{"formula": "amorphous SiO2 with 4.1 OH per nm²", "case": "band of the O-H stretch of hydrogen-bonded OH bonded to Si (the lower in wavenumber of 2 such; one mode per cell) at the reacting site before the step O-H* + SiH3(NiPr2) → O-SiH3* + HNiPr2, 1.5 nm² cell", "xc": "PBEsol", "remark": "not checked against measurements; one small patch, and a learned potential made the glass; rough, from few k-points", "in-plane IR intensity per cell (x + y) [km/mol]": 2600}
{"formula": "otherwise H-covered Si(001)-2×1", "case": "band of the bend of H bonded to Ge and Si (the higher in wavenumber of 2 such; one mode per cell) at the reacting site after the step Cl* + H* → HCl(g) (with both atoms from the first of two neighbouring top atoms that aren't dimerised (SiH-Cl and GeH-H); each site atom also has an outer H), 2.4 nm² cell", "xc": "r2SCAN+rVV10", "remark": "not checked against measurements; this method's intensities are noisy on Si and Ge, and weak ones by twofold or more; the product may have lower forms", "out-of-plane IR intensity per cell [km/mol]": 0.8}
{"formula": "β-Si3N4(0001) with surface densities of 6.0 nm⁻² for NH2 and 6.0 nm⁻² for NH", "case": "band of the N-C stretch of CH3 bonded to N (the 3rd highest in wavenumber of 3 such; 2 modes per cell) at the reacting site after the step N-H* + Hf(NEtMe)4 → N-Hf(NEtMe)3* + HNEtMe, 1.5 nm² per periodic cell", "xc": "rev-vdW-DF2", "remark": "not checked against measurements; the product may have lower forms", "out-of-plane IR intensity per cell [km/mol]": 2.8}